DFT results

Task: estimate the r²SCAN result for ZnCuPdSr [R3m].
Answer: mean atoms-in-molecules (AIM) charge on Sr 1.37 e, mean atoms-in-molecules (AIM) charge on Pd -1.01 e, mean atoms-in-molecules (AIM) charge on Cu -0.39 e and mean atoms-in-molecules (AIM) charge on Zn 0.03 e

Q: What does r2SCAN+rVV10 give for MnSbSe$_{2}$Br [Pnma]?
A: The mean atoms-in-molecules (AIM) charge on Mn is 1.23 e, the mean atoms-in-molecules (AIM) charge on Sb is 1.06 e, the mean atoms-in-molecules (AIM) charge on Se is -0.81 e and the mean atoms-in-molecules (AIM) charge on Br is -0.67 e.